DFT results

CuAu-ordered Ga2PAs (No. 115), +1% biaxial strain parallel to (001) by r2SCAN+rVV10 => volume 21.5 Å³/atom
orthorhombic FeCo3Ni4 intermetallic (No. 71), -0.8% biaxial strain parallel to (100) by PBEsol => density of states within about 0.2 eV of the Fermi level 1.106 states/eV per atom, spin polarisation near the Fermi level -66.41 %, largest spin moment on one atom 2.533 μB, energy relative to the unstrained cell 1.255 meV/atom, mean in-plane stress, positive in tension -2.341 GPa
36H-SiC (No. 156), +1% biaxial strain parallel to (0001) by PBEsol => lowest optical phonon at the zone centre (negative if imaginary) 25.84 cm⁻¹, mean electronic relative permittivity 7.227, long-wavelength refractive index (mean over directions) 2.688, birefringence (extraordinary less ordinary index) 0.030; vs expt.: unstrained SiC (phase not stated): electronic permittivity 6.7 (table mostly at 300 K), refractive index 2.65 (visible); unstrained SiC (α (4H or 6H)): size of the birefringence 0.043 (single crystal, at 589 nm)
trigonal Hf6ScGaN (hafnium scandium gallium nitride) (No. 156) by r2SCAN => theoretical band gap 0.00 eV
orthorhombic Sc3Sb2Se (No. 71) by SG4 => formation energy -1.20 eV/atom
monoclinic SbTeSe3 (No. 11), at a pressure of 4.5 GPa by r2SCAN => density 6.285 g/cm³, mean distance to the nearest neighbour 2.684 Å, shortest distance from Se to its first shell of neighbours 2.607 Å, longest distance from Se to its first shell of neighbours 3.451 Å, change in volume -16.49 %
hexagonal CsHfI3 (cesium hafnium iodide) (No. 194) by LDA (remark: doubtful: it includes the strain energy of another functional's geometry) => formation energy -1.45 eV/atom
rhombohedral LiNCO (No. 160) by optB88-vdW (remark: without LO-TO splitting) => highest zone-center phonon frequency 2200 cm-1
tetragonal LuAsO4 (No. 88) by PBEsol => formation energy -2.42 eV/atom
RaAgSH (P4/nmm) by PBEsol => bulk modulus 49 GPa
tetragonal YTaO4 (yttrium tantalum oxide) (No. 115), at a pressure of 2.5 GPa by PBEsol => lowest optical phonon at the zone centre (negative if imaginary) -155.7 cm⁻¹
tetragonal FeCu9Zn2 intermetallic (No. 123) by PBEsol => volume 11.8 Å³/atom
tetragonal Na2IrBr5 (sodium iridium bromide) (No. 123) by LDA => volume 28.9 Å³/atom
cubic Co2Si (cobalt silicide) (No. 225) by r2SCAN-L => formation energy -0.12 eV/atom; vs expt.: Co2Si (Pnma): formation enthalpy -115 kJ/mol, or -0.399 eV/atom (298 K)
orthorhombic SrZnGa2 intermetallic (No. 63) by PBEsol => formation energy -0.35 eV/atom
rhombohedral Na4CsH5 (sodium cesium hydride) (No. 166) by PET-MAD-S 1.6 (machine-learned potential) (remark: without LO-TO splitting) => highest zone-center phonon frequency 889 cm-1